Hg2PI [Pnma] by G0W0 from r2SCAN (with r2SCAN's spin-orbit coupling added) => minimum vertical band gap from one-shot GW with spin-orbit coupling 2.33 eV, theoretical energy difference between the lowest direct and fundamental quasiparticle gaps (G₀W₀ including spin–orbit coupling) 0.00 eV